formula	space group	case	functional	cell spin magnetic moment [μB]	highest spin moment of any atom [μB]
TiBaO3	#38	substitutional vanadium on the titanium site, substitution level 1/6	DFT (PBEsol)	1	0.534